First-principles data

hexagonal Ta2W2MoN5 (No. 187), neutral point defect V_N (next to 3 Mo and 3 W), 40-atom cell / r²SCAN / density of states within about 0.4 eV of the Fermi level 0.319 states/eV per atom